First-principles data

Q: What does DFT-LDA give for Cs2LaScCd2S6 (C2/m) (1 + 1 superlattice)?
A: The conduction-band effective mass is 1.00 mₑ.

Task: estimate the mBJ result for cubic BAs (F-43m).
Answer: conduction-band effective mass 0.31 mₑ

Task: estimate the revTPSS result for wurtzite-derived Mg2SbN3.
Answer: conduction-band effective mass 0.19 mₑ

Task: estimate the r²SCAN result for BaPbZn2Sb2F2 (P21/m) (2 + 2 superlattice) (remark: doubtful: the gap is so narrow that the bands may be inverted).
Answer: conduction-band effective mass 0.33 mₑ

Task: estimate the DFT-LDA result for Ag2SiTeSe2 (Cmc21).
Answer: conduction-band effective mass 0.08 mₑ

Q: What does HLE16 give for Mg3Cd3SeSTe4 (Cm) (1 + 1 superlattice)?
A: The conduction-band effective mass is 0.23 mₑ.

Task: estimate the HSE result for Cu2C2N2SeS (Pm) (3 + 3 superlattice).
Answer: conduction-band effective mass 0.49 mₑ

Q: What does GGA-PBEsol give for Na2SrSeS (P3m1) (1 + 1 superlattice)?
A: The conduction-band effective mass is 0.24 mₑ.

Task: estimate the HSEsol result for Li3AgH4Se2S2 (P1) (1 + 1 superlattice).
Answer: conduction-band effective mass 0.38 mₑ

Task: estimate the mTASK result for Ba2CuAs (Fm-3m).
Answer: conduction-band effective mass 0.20 mₑ

Q: What does DFT-LDA give for Cs2BaSrSb2 (Pmma) (2 + 2 superlattice)?
A: The conduction-band effective mass is 0.20 mₑ.

Task: estimate the r²SCAN result for full-Heusler Fe2TiSi (remark: doubtful).
Answer: conduction-band effective mass 1.25 mₑ

Task: estimate the DFT-LDA result for SrAgBiSe3 (P21/m).
Answer: conduction-band effective mass 0.22 mₑ

Q: What does mTASK give for BiNbO4 (P2/c)?
A: The conduction-band effective mass is 1.36 mₑ.

Task: estimate the r²SCAN result for RbHTe (P21/m) (remark: doubtful).
Answer: conduction-band effective mass 0.50 mₑ

Q: What does GGA-PBEsol give for Ag2SiSTe2 (Cmc21)?
A: The conduction-band effective mass is 0.11 mₑ.

Q: What does revTPSS give for LaBrClI (P-1) (2 + 2 superlattice)?
A: The conduction-band effective mass is 3.55 mₑ.

Task: estimate the HSE result for chalcopyrite ZnSiSb2.
Answer: conduction-band effective mass 0.16 mₑ

Task: estimate the GGA-PBEsol result for Hf2SiGeO8 (I-4m2) (1 + 1 superlattice).
Answer: conduction-band effective mass 0.55 mₑ

Task: estimate the GGA-PBEsol result for RbZnP (P63/mmc).
Answer: conduction-band effective mass 0.14 mₑ

Q: What does GGA-PBEsol give for BaSrOTe (P4/nmm) (1 + 1 superlattice)?
A: The conduction-band effective mass is 0.34 mₑ.

Task: estimate the GGA-PBEsol result for Sc2VPO8 (P2/c) (2 + 2 superlattice).
Answer: conduction-band effective mass 2.06 mₑ

Q: What does TPSS give for Al2SeSCl2 (Pm)?
A: The conduction-band effective mass is 0.40 mₑ.

Q: What does r²SCAN give for YSeS (Pmmm) (1 + 1 superlattice)?
A: The conduction-band effective mass is 0.32 mₑ.

Task: estimate the EV93 result for Ag2AlGaS4 (I-4) (1 + 1 superlattice).
Answer: conduction-band effective mass 0.25 mₑ

Q: What does mTASK give for Al2SeSBrCl (Pm) (1 + 1 superlattice) (remark: doubtful)?
A: The conduction-band effective mass is 0.47 mₑ.

Q: What does r²SCAN give for LaGaTeSe (Pm) (2 + 2 superlattice)?
A: The conduction-band effective mass is 0.50 mₑ.

Task: estimate the GGA-PBEsol result for SiGeO4 (I-4) (3 + 3 superlattice).
Answer: conduction-band effective mass 0.69 mₑ

Q: What does WC give for ScSeF (P4/nmm)?
A: The conduction-band effective mass is 0.48 mₑ.

Task: estimate the GGA-PBEsol result for HfGeO4 (I41/a).
Answer: conduction-band effective mass 0.73 mₑ

Task: estimate the vdW-DF-C09 result for SrLiCuO2 (Imma) (1 + 1 superlattice).
Answer: conduction-band effective mass 0.84 mₑ

Q: What does LAK give for Cd2SiGeN4 (I-4) (3 + 3 superlattice)?
A: The conduction-band effective mass is 0.23 mₑ.